Within r2SCAN with spin–orbit coupling, Br6 K2 La1 Tl1 (space group R3) is found to have a valence spin splitting of 0.00 meV, a valence spin splitting coefficient α of 0.09 eV Å and a conduction spin splitting of 31 meV.
Within r2SCAN with spin–orbit coupling, Ca1 Fe1 Ge2 Ni1 (space group I4̄m2) is found to have a magnetic anisotropy constant of -0.78 MJ/m³ and a magnetic anisotropy energy of -0.41 meV per magnetic atom.
C₁₂H₁₃N₂O₈V (space group P1̄) was studied in r2SCAN+rVV10, where its electrons per atom (filled shells, C 2p) equals 2.6, its band centre from the valence band top (filled shells, C 2p) equals -4.55 eV, its electrons per atom (filled shells, O 2p) equals 4.8 and its band centre from the valence band top (filled shells, O 2p) equals -2.34 eV.
Ge6 Ni4 Sc5 (space group Immm) was studied in r²SCAN, where its formation energy equals -0.8 eV per atom.
As4 Au2 Ba3 (space group C2/m) was studied in r2SCAN+rVV10, where its mean Bader charge (Ba) equals 1.35 e, its mean Bader charge (Au) equals -0.61 e and its mean Bader charge (As) equals -0.71 e.
Bi3 Ca2 In3 (space group Pmmm) was studied in r2SCAN+rVV10, where its band centre from the Fermi level (filled shells, Bi 6p) equals -2.69 eV.
In5 Se8 Zn1 (space group F4̄3m) was studied in r2SCAN+rVV10, where its elastic constant (C11) equals 70.6 GPa, its elastic constant (C12) equals 55.9 GPa and its elastic constant (C44) equals 24.5 GPa.
Al1 Ca1 Sn1 (space group Pnma) was studied in r²SCAN, where its resistivity times mean free path along worst axis equals 33.1 ×10⁻¹⁶ Ω m².
Nb1 Te4 Ti1 (space group P2/m) was studied in r2SCAN+rVV10, where its elastic constant (C11) equals 86.5 GPa, its elastic constant (C12) equals 20.9 GPa, its elastic constant (C13) equals 10.8 GPa, its elastic constant (C22) equals 90.6 GPa, its elastic constant (C23) equals 10.7 GPa and its elastic constant (C33) equals 42.6 GPa.
Within r²SCAN, Co1 Ni4 W1 (space group C2/m) is found to have an elastic constant (C44) of 83.7 GPa, an elastic constant (C55) of 87.9 GPa, an elastic constant (C66) of 126 GPa, an elastic constant (C15) of 39.4 GPa, an elastic constant (C25) of -45.9 GPa and an elastic constant (C35) of -9.6 GPa.
Within r2SCAN+rVV10 shifted to the HSE06 gap, KSrPmBr6 (space group P-31c) (remark: 4f levels left out) is found to have an onset of direct absorption at 1 per μm of 5.58 eV, a calculated onset above band gap of 0.13 eV, an onset of direct absorption at 10 per μm of 5.64 eV, a direct absorption at 589 nm of 0.00 per μm and an efficiency of an ideal solar cell 0.5 μm thick by direct absorption of 0.0 %.
Within r²SCAN, Au10 Ba1 In2 (space group Fmmm) is found to have a reflectance (450 nm) of 59 %, a reflectance (550 nm) of 72 %, a reflectance (633 nm) of 73 % and a reflectance (650 nm) of 73 %.